Q: What does PET-OMat-S (machine-learned potential) give for the (101) surface of Y3RuAu2 [P4/mmm] (9.9 Å film)?
A: The specific surface energy is 1.15 J/m².

Q: What does r2SCAN give for the (010) GeSiN₂O surface [Cc] (film 11.3 angstroms in thickness)?
A: The specific surface energy is 2.01 J/m².

Task: estimate the SOGGA result for the (110) AlYSi surface [I4₁md] (film 5.7 angstroms in thickness) (remark: doubtful: it includes the strain energy of another functional's geometry).
Answer: specific surface energy 1.35 J/m²

Task: estimate the r2SCAN+D3(BJ) result for the (110) surface of MgSc5Ir4 [P4/mmm] (6.6 Å film).
Answer: specific surface energy 2.00 J/m²

Task: estimate the r2SCAN+SOC result for the (101̄0) AlCu₂IrSc₄ surface [R3̄m] (film 6.6 angstroms in thickness) (remark: doubtful: it includes the strain energy of another functional's geometry).
Answer: specific surface energy 1.66 J/m²

Task: estimate the rev-vdW-DF2 result for the (10-10) surface of LaRh2 [P63/mmc] (4.6 Å film) (remark: doubtful: it includes the strain energy of another functional's geometry).
Answer: specific surface energy 1.57 J/m²

Q: What does r2SCAN give for the (112̄0) NiRuTa₂Si₂ surface [R3m] (film 4.1 angstroms in thickness)?
A: The specific surface energy is 2.46 J/m².

Q: What does MACE-MPA-0 (machine-learned potential) give for the (0001) surface of BaPb3 [R-3m] (5.7 Å film)?
A: The specific surface energy is 0.25 J/m².

Task: estimate the HSE06 result for the (100) RhLaNP surface [P4/nmm] (film 3.9 angstroms in thickness) (remark: doubtful: it includes the strain energy of another functional's geometry).
Answer: specific surface energy 1.23 J/m²

Q: What does LDA give for the (100) CuAgTeO surface [P4/nmm] (film 5.6 angstroms in thickness) (remark: doubtful: it includes the strain energy of another functional's geometry)?
A: The specific surface energy is 0.71 J/m².

Task: estimate the PBEsol result for the (100) surface of Ga5PSb4 [Imm2] (4.2 Å film).
Answer: specific surface energy 0.49 J/m²

Q: What does r2SCAN+SOC give for the (010) Zr₃Hf₂ScN₆ surface [C2/m] (film 9.6 angstroms in thickness) (remark: doubtful: it includes the strain energy of another functional's geometry)?
A: The specific surface energy is 3.04 J/m².

Task: estimate the PBEsol result for the (10-10) surface of In2GaN3 [P-3m1] (5.5 Å film).
Answer: specific surface energy 1.93 J/m²

Task: estimate the HSE06 result for the (010) GaRu₂V₂ surface [Cmcm] (film 10.6 angstroms in thickness) (remark: doubtful: it includes the strain energy of another functional's geometry).
Answer: specific surface energy 3.59 J/m²

Task: estimate the r2SCAN result for the (100) surface of AcZn2VN4 [I-42m] (8.0 Å film).
Answer: specific surface energy 1.47 J/m²

Q: What does vdW-DF2 give for the (100) surface of SrAg2GaSi [I4mm] (4.4 Å film) (remark: doubtful: it includes the strain energy of another functional's geometry)?
A: The specific surface energy is 0.76 J/m².

Q: What does LDA give for the (112̄0) Ru₅Mo₂ surface [R3̄m] (film 5.4 angstroms in thickness) (remark: doubtful: it includes the strain energy of another functional's geometry)?
A: The specific surface energy is 3.28 J/m².

Q: What does PET-MAD-S 1.6 (machine-learned potential) give for the (010) Pd₃As₂ surface [Ibam] (film 5.1 angstroms in thickness)?
A: The specific surface energy is 0.65 J/m².

Q: What does r2SCAN+D4+SOC give for the (101̄0) BiBa₂I surface [R3̄m] (film 13.1 angstroms in thickness) (remark: doubtful: it includes the strain energy of another functional's geometry)?
A: The specific surface energy is 0.67 J/m².

Task: estimate the PET-OMat-S (machine-learned potential) result for the (100) Be₂SrN₂ surface [I4/mcm] (film 5.6 angstroms in thickness).
Answer: specific surface energy 1.85 J/m²

Q: What does r2SCAN+rVV10 give for the (100) IrCoLaGe₂ surface [I4̄m2] (film 8.2 angstroms in thickness)?
A: The specific surface energy is 1.69 J/m².

Q: What does PBEsol give for the (110) chalcopyrite GaCuSe₂ surface (film 7.9 angstroms in thickness)?
A: The specific surface energy is 0.43 J/m².

Task: estimate the vdW-DF-C09 result for the (101) SnAlMg₄ surface [P4/mmm] (film 7.7 angstroms in thickness) (remark: doubtful: it includes the strain energy of another functional's geometry).
Answer: specific surface energy 0.67 J/m²

Q: What does PBEsol give for the (100) Hf₃Se surface [I4̄] (film 10.8 angstroms in thickness)?
A: The specific surface energy is 1.93 J/m².

Task: estimate the OFR2 result for the (100) GaZn₂Hf₂ surface [P4/mbm] (film 12.8 angstroms in thickness) (remark: doubtful: it includes the strain energy of another functional's geometry).
Answer: specific surface energy 1.88 J/m²

Task: estimate the WC result for the (101̄0) AuPt₂Ba₆ surface [P3̄1m] (film 13.7 angstroms in thickness) (remark: doubtful: it includes the strain energy of another functional's geometry).
Answer: specific surface energy 0.74 J/m²

Q: What does HSE06 give for the (010) surface of Cd2P3I [C2/c] (4.6 Å film)?
A: The specific surface energy is 0.66 J/m².

Q: What does r2SCAN give for the (100) surface of MnAl3 [P42/mnm] (6.2 Å film)?
A: The specific surface energy is 1.57 J/m².

Task: estimate the PBEsol result for the (111) NbRb₂Cl₆ surface [Fm3̄m] (film 5.7 angstroms in thickness).
Answer: specific surface energy 0.07 J/m²

Q: What does PBEsol give for the (110) Ni₂Pt₅Co₂Fe surface [P2/m] (film 9.2 angstroms in thickness)?
A: The specific surface energy is 2.44 J/m².

Task: estimate the r2SCAN+SOC result for the (112̄0) HfTe surface [P6̄m2] (film 7.4 angstroms in thickness) (remark: doubtful: it includes the strain energy of another functional's geometry).
Answer: specific surface energy 1.03 J/m²

Q: What does PET-OMat-S (machine-learned potential) give for the (112̄0) Ga₂In₂PSb₃ surface [P3m1] (film 10.8 angstroms in thickness)?
A: The specific surface energy is 0.33 J/m².